1. RhV4Nb (F-43m), under uniaxial strain of +1.5% in the [001] direction: LDA volume 13.6 Å³ per atom